Q: What does r²SCAN give for Y<sub>10</sub>B<sub>14</sub>O<sub>3</sub> in P-3m1?
A: The volume is 12.5 Å³/atom.

Q: What does r2SCAN+rVV10 give for CuAl2SiTe6 in P1?
A: The volume is 30.7 Å³/atom.

Task: estimate the r²SCAN result for Fe<sub>18</sub>C<sub>5</sub> in P312.
Answer: volume 10.5 Å³/atom

Task: estimate the r²SCAN result for LuSc<sub>3</sub>O<sub>6</sub> in R3.
Answer: volume 12.4 Å³/atom

Q: What does r²SCAN give for RbZnAlF6 in Imma?
A: The volume is 14.0 Å³/atom.

Q: What does r2SCAN+rVV10 give for In<sub>3</sub>AsS<sub>6</sub> in P2<sub>1</sub>/m?
A: The volume is 22.1 Å³/atom.

Task: estimate the r2SCAN+U+rVV10 result for NiZrSnO<sub>6</sub> in P6<sub>3</sub>22.
Answer: volume 11.1 Å³/atom

Q: What does optB86b-vdW give for LaInS<sub>2</sub> in I4<sub>1</sub>/amd?
A: The volume is 27.4 Å³/atom.

Q: What does r2SCAN+U give for NiSc<sub>2</sub>O<sub>4</sub> in P4<sub>1</sub>22?
A: The volume is 11.7 Å³/atom.

Q: What does r²SCAN give for TaGe<sub>9</sub> in Pmma?
A: The volume is 20.8 Å³/atom.

Task: estimate the r²SCAN result for V<sub>3</sub>MnFe<sub>2</sub> in P-3m1.
Answer: volume 13.1 Å³/atom

Task: estimate the r²SCAN result for Li<sub>2</sub>Cu<sub>2</sub>O<sub>3</sub> in I4/mmm.
Answer: volume 9.0 Å³/atom